* substitutional fluorine impurity (F_O) in amorphous In-Ga-Zn-O of composition In:Ga:Zn = 4:1:1, In–O bond distances of 2.08, 2.12 and 2.13 Å at this oxygen site before the defect is introduced: HSE06 (relaxed in HSE06) (remark: a learned potential made the glass; not checked against measurements; one site in one model) reaction energy of filling the O vacancy (negative if favourable) (from ½F2, charge 0 when empty and +1 when filled, Fermi level at the conduction band minimum) -4.62 eV, reaction energy of filling the O vacancy (negative if favourable) (from ½F2, charge +2 when empty and +1 when filled, Fermi level at the conduction band minimum) -4.30 eV
* a Si dangling bond (backed by three O) near the interface of SiO2 on Si(001) (model 3), 3.6 Å into the amorphous SiO2 from interface 2, total charge 0, reaction: Si-H + HF → Si-F + H2: HSE (remark: one path at one site in one model; more than one step, with one saddle converged; not checked against measurements) energy of the transition state relative to the neutral passivated site alone and HF in the gas 1.42 eV